DFT results

| crystal | case | theory | remark | smallest-magnitude principal component of A(²⁷Al) [MHz] | aluminum-27 A-tensor principal value ranked second by magnitude [MHz] | largest-magnitude principal value of the ²⁷Al hyperfine tensor [MHz] |
|---|---|---|---|---|---|---|
| w-aluminium nitride | vacant N site complexed with a Zn dopant on an Al site, charge -1, spin 1/2, about Cs symmetry, nucleus: Al with 4 N at 1.87 to 1.89 Å, 3.05 Å from the atom with the most spin | DFT-HSE06 | the isotropic part lacks core polarization | 14.7 | 14.9 | 18.9 |